Computed values

MgCdZn3Se5 in R3m was studied in DFT (r2SCAN), where its electron effective mass m* equals 0.14 m0.